Relaxed structures from a DFT study of an extra O atom in amorphous Ti47N33O20

They can include metastable forms, forms that only their symmetry keeps from distorting, and reference structures, such as a clean host or a free molecule. Many lattices were held, and may come from another functional. Learned potentials proposed many of the starting structures, and made any amorphous part.

A cell of the glass after its guest was taken out (40 N, 24 O and 56 Ti atoms), relaxed in r2SCAN:
120
Lattice="10.7006 -0.3359 0.0496 -0.3339 10.9303 0.0815 0.0476 0.0807 11.099" pbc="T T T"
O 7.297 1.185 0.07
O 2.128 6.828 0.28
Ti 1.624 2.379 0.527
O 3.6 2.842 0.505
Ti 4.11 6.971 0.625
O 8.197 7.117 0.573
N 9.946 2.568 0.667
N 0.056 8.665 0.851
O 1.527 4.325 0.993
Ti 10.316 4.512 0.991
N 3.337 9.103 1.257
N 9.064 10.608 1.319
N 6.327 3.524 1.44
Ti 6.877 5.779 1.396
Ti 7.141 8.771 1.402
Ti 3.058 0.076 1.678
Ti 6.522 1.23 1.783
N 4.112 5.243 1.821
N 5.765 7.41 1.921
Ti 1.692 8.104 1.89
N 1.269 1.128 2.143
O 8.698 4.951 2.065
Ti 9.403 6.912 2.217
Ti 0.004 10.2 2.25
N 4.623 1.28 2.329
N 6.136 10.223 2.263
Ti 9.904 1.38 2.386
O 0.517 6.248 2.414
Ti 4.567 3.223 2.517
Ti 2.284 5.254 2.516
Ti 4.721 8.99 2.799
N 8.289 8.582 2.963
N 7.939 1.625 3.145
Ti 7.441 3.628 3.117
O 2.757 3.635 3.45
O 6.488 5.394 3.496
Ti 4.642 6.303 3.518
N 0.644 8.751 3.581
Ti 7.641 10.491 3.601
O 3.491 10.157 3.839
Ti 1.662 2.014 3.872
O -0.041 2.89 3.865
O 9.617 10.632 3.905
Ti 7.111 7.246 3.961
N 9.226 6.655 4.199
Ti 4.874 0.848 4.33
N 5.698 3.003 4.283
Ti 0.591 6.866 4.519
N 5.234 8.039 4.484
Ti 9.516 8.611 4.655
N 1.577 0.319 4.832
O 6.649 0.122 4.951
Ti 2.017 9.494 4.995
N 8.299 3.861 5.1
Ti 7.442 2.045 5.226
Ti 3.825 3.267 5.218
O 4.31 5.314 5.241
Ti 10.07 3.071 5.71
O 0.088 5.358 5.725
Ti 10.513 -0.058 5.796
O 1.881 2.848 5.85
Ti 6.271 4.536 5.765
Ti 8.808 5.608 5.769
N 7.11 6.613 5.932
N 1.333 7.894 6.024
N 9.046 1.224 6.112
N 4.479 1.517 6.149
Ti 5.741 7.903 6.328
Ti 2.498 0.986 6.463
Ti 7.462 10.353 6.53
N 9.331 9.221 6.655
O 2.869 9.99 6.744
O 6.773 2.838 6.949
Ti 3.908 5.405 7.153
O 5.637 9.693 7.242
O 4.151 7.359 7.335
N 0.735 0.716 7.437
Ti 4.563 0.095 7.598
Ti 2.301 7.706 7.622
Ti 8.453 7.657 7.577
Ti 4.916 2.877 7.746
N 10.555 3.217 7.679
Ti 1.989 3.509 7.741
N 5.683 4.959 7.798
Ti 0.027 5.522 7.83
N 2.067 5.595 7.932
N 8.775 5.645 7.922
Ti 9.59 1.243 8.084
O 7.841 -0.025 8.279
N 3.238 1.744 8.341
Ti -0.09 9.736 8.311
Ti 7.425 4.191 8.36
O 6.734 7.717 8.415
N 1.727 8.921 9.137
Ti 1.47 1.187 9.291
Ti 6.761 1.268 9.25
N 8.486 2.438 9.267
N 9.618 7.872 9.271
Ti 6.067 9.391 9.272
Ti 5.652 6.338 9.354
N 5.16 -0.047 9.663
N 5.73 2.903 9.736
N 1.608 3.216 9.731
Ti 10.302 3.291 9.739
N 9.921 10.664 9.683
Ti 8.86 6.091 10.026
Ti 4.129 1.598 10.094
Ti 2.078 5.167 10.13
N 4.03 5.594 10.094
N 0.05 5.652 10.07
O 4.79 8.164 10.137
N 6.974 5.224 10.285
Ti 0.688 7.71 10.315
Ti 3.254 9.746 10.382
O 7.342 9.418 10.638
Ti 9.331 0.994 10.84
N 2.535 0.533 10.922
Ti 7.65 3.37 10.903
Ti 9.352 9.186 10.887
Ti 5.022 4.211 11.081

A cell of the glass after its guest was taken out (40 N, 24 O and 56 Ti atoms), relaxed in r2SCAN:
120
Lattice="10.7006 -0.3359 0.0496 -0.3339 10.9303 0.0815 0.0476 0.0807 11.099" pbc="T T T"
O 7.297 1.198 0.073
O 2.13 6.84 0.238
Ti 1.636 2.371 0.541
O 3.595 2.857 0.509
Ti 4.1 6.963 0.628
O 8.201 7.124 0.569
N 9.928 2.579 0.67
N 0.062 8.677 0.829
O 1.518 4.324 0.997
Ti 10.311 4.52 0.982
N 3.345 9.095 1.269
N 9.057 10.61 1.324
N 6.33 3.533 1.441
Ti 6.886 5.782 1.391
Ti 7.128 8.769 1.407
Ti 3.076 0.064 1.704
Ti 6.518 1.238 1.783
N 4.096 5.245 1.831
N 5.758 7.403 1.921
Ti 1.694 8.095 1.875
N 1.262 1.125 2.141
O 8.697 4.957 2.071
Ti 9.398 6.917 2.219
Ti -0.002 10.2 2.246
N 4.622 1.301 2.323
N 6.121 10.227 2.264
Ti 9.893 1.38 2.386
O 0.52 6.257 2.413
Ti 4.568 3.24 2.518
Ti 2.267 5.24 2.525
Ti 4.716 8.978 2.811
N 8.269 8.581 2.966
Ti 7.44 3.632 3.122
N 7.932 1.627 3.153
O 2.748 3.625 3.457
O 6.47 5.388 3.505
Ti 4.625 6.305 3.522
N 0.587 8.735 3.566
Ti 7.623 10.495 3.6
O 3.515 10.187 3.84
Ti 1.662 2 3.867
O -0.046 2.869 3.876
O 9.605 10.625 3.908
Ti 7.101 7.234 3.959
N 9.209 6.645 4.196
Ti 4.898 0.864 4.325
N 5.69 3.001 4.29
Ti 0.585 6.854 4.514
N 5.241 8.034 4.498
Ti 9.479 8.606 4.649
N 1.574 0.291 4.816
Ti 1.98 9.445 4.844
O 6.651 0.113 4.965
N 8.295 3.856 5.103
Ti 7.431 2.044 5.231
Ti 3.819 3.259 5.222
O 4.277 5.324 5.25
Ti 10.055 3.057 5.708
O 0.099 5.338 5.707
Ti 10.513 -0.063 5.793
Ti 6.254 4.546 5.771
Ti 8.811 5.599 5.769
O 1.881 2.814 5.853
N 7.122 6.615 5.94
N 1.43 7.858 5.989
N 9.041 1.216 6.116
N 4.476 1.508 6.149
Ti 5.77 7.902 6.341
Ti 2.514 0.951 6.426
Ti 7.464 10.351 6.542
N 9.334 9.211 6.651
O 2.922 9.954 6.699
O 6.763 2.858 6.95
Ti 3.86 5.405 7.159
O 5.636 9.694 7.265
N 0.756 0.723 7.427
O 4.181 7.352 7.415
Ti 2.51 8.245 7.464
Ti 4.594 0.127 7.644
Ti 8.454 7.64 7.578
N 10.538 3.205 7.68
Ti 4.912 2.878 7.755
Ti 1.972 3.381 7.763
N 5.655 4.971 7.794
Ti 0.072 5.476 7.803
N 8.799 5.638 7.911
N 2.076 5.402 7.982
Ti 9.585 1.238 8.093
O 7.841 -0.021 8.286
Ti -0.137 9.75 8.316
N 3.247 1.71 8.357
Ti 7.415 4.211 8.359
O 6.75 7.719 8.429
N 1.707 8.989 9.118
Ti 1.475 1.136 9.319
Ti 6.759 1.274 9.254
N 8.48 2.447 9.262
Ti 5.635 6.349 9.349
N 9.63 7.868 9.275
Ti 6.059 9.389 9.283
N 5.183 -0.026 9.703
N 5.729 2.914 9.738
N 1.59 3.172 9.748
Ti 10.296 3.285 9.742
N 9.899 10.677 9.682
N 0.068 5.65 10.049
Ti 8.877 6.087 10.018
Ti 4.134 1.608 10.121
Ti 2.084 5.129 10.104
N 4.024 5.587 10.098
O 4.793 8.163 10.152
N 6.973 5.237 10.278
Ti 0.69 7.74 10.303
Ti 3.281 9.757 10.397
O 7.337 9.429 10.65
Ti 9.316 1.002 10.849
N 2.541 0.522 10.94
Ti 7.648 3.381 10.897
Ti 9.332 9.195 10.892
Ti 5.025 4.22 11.083

A cell of the glass with one added O atom (40 N, 25 O and 56 Ti atoms), relaxed in r2SCAN:
121
Lattice="10.646 -0.0632 -0.068 -0.0619 10.9038 0.0341 -0.0683 0.033 10.945" pbc="T T T"
Ti 1.338 0.013 0.26
Ti 9.883 8.899 0.286
O 9.596 2.16 0.392
Ti 5.441 4.014 0.452
Ti 5.363 0.219 0.715
N 1.479 8.975 0.713
Ti 8.107 0.87 0.864
O 1.066 4.508 0.9
O 7.315 2.748 1.013
Ti 3.446 2.164 1.181
O 3.433 7.103 1.164
N 5.37 9.141 1.283
N 6.609 5.604 1.442
Ti 1.351 7.084 1.411
Ti 5.292 7.125 1.416
Ti 0.625 2.572 1.546
O 8.694 10.02 1.532
N 3.419 0.215 1.551
Ti 8.648 6.499 1.578
Ti 3.217 9.114 1.78
Ti 2.851 4.658 1.92
N 0.534 0.518 2.024
N 10.246 7.83 2.055
N 6.694 0.511 2.304
N 4.664 3.593 2.291
Ti 6.955 9.444 2.474
Ti 6.281 2.415 2.583
N 2.237 2.705 2.777
O 7.888 7.763 2.943
Ti 10.215 9.865 2.889
O 1.967 6.105 3.042
Ti 2.129 0.612 3.127
O 10.131 2.989 3.068
Ti 5.665 5.132 3.298
O 9.247 5.52 3.272
Ti 4.796 0.099 3.355
O 5.242 7.115 3.457
O 7.16 3.807 3.563
N 3.057 9.689 3.795
Ti 9.748 7.263 3.957
Ti 3.889 2.776 4.056
Ti 1.929 7.92 4.112
O 8.947 10.71 4.09
Ti 8.924 3.836 4.225
N 6.155 9.614 4.218
Ti 1.013 2.899 4.293
Ti 7.275 0.586 4.532
N 5.572 1.716 4.496
Ti 6.932 7.461 4.616
N 0.375 9.075 4.673
Ti 2.561 5.36 4.782
N 1.089 1.06 4.982
N 4.431 4.463 5.017
Ti 4.481 8.753 5.023
N 6.795 5.628 5.19
O 0.636 6.566 5.208
N 3.255 7.165 5.441
N 8.359 2.066 5.464
Ti 6.328 3.549 5.465
N 8.597 7.755 5.572
Ti 1.919 10.287 5.668
Ti 9.862 0.513 5.758
N 1.701 3.921 5.899
O 3.453 2.048 6.019
Ti 4.919 6.172 5.983
N 9.456 4.418 6.057
O 3.952 10.196 6.217
N 5.865 7.959 6.316
Ti 10.385 8.277 6.419
O 6.773 0.116 6.478
Ti 5.125 1.133 6.491
Ti 8.24 5.893 6.627
Ti 0.437 5.355 6.699
Ti 7.424 9.224 6.654
Ti 1.585 2.109 6.785
Ti 3.772 3.834 6.905
Ti 8.904 2.793 7.141
N 9.323 9.902 7.247
N 5.656 2.864 7.351
Ti 2.673 7.023 7.407
O 2.173 0.388 7.518
N 10.464 1.569 7.463
N 1.514 8.78 7.589
N 9.892 6.598 7.659
N 4.398 5.715 7.929
Ti 6.149 4.67 8.132
Ti 3.432 9.871 8.091
Ti 0.395 10.46 8.167
O 1.553 5.459 8.312
Ti 5.63 7.548 8.278
O 4.731 0.568 8.381
O 2.655 3.001 8.405
N 7.309 6.297 8.39
N 7.054 9.09 8.573
Ti 8.614 7.749 8.826
N 8.274 1.97 8.905
N 3.643 8.1 8.87
Ti 8.276 10.808 8.977
Ti 6.17 1.933 9.202
O 10.326 3.849 9.262
Ti 3.164 1.458 9.425
Ti 10.375 1.827 9.503
Ti -0.057 5.917 9.573
O 10.427 7.933 9.685
Ti 1.773 8.485 9.737
N 6.621 3.958 9.832
O 2.611 10.438 9.834
Ti 1.783 4.081 10.034
Ti 3.797 6.317 9.972
N 10.133 10.718 10.015
Ti 8.463 3.49 10.345
N 5.511 7.285 10.333
N 6.881 0.188 10.376
Ti 7.05 5.996 10.425
O 1.675 6.596 10.426
Ti 6.613 8.96 10.49
N 4.702 1.994 10.604
N 1.663 2.083 10.738
N 3.519 4.484 10.905
O 8.998 5.325 10.872
N 8.12 7.759 10.905
